{"compound": "Na5Mg10In4GaTe20", "space_group": "#82", "method": "HSE06", "calculated band gap [eV]": 2.7}
{"compound": "CsGaS2-mC16", "method": "QSGW", "calculated band gap [eV]": 5.9}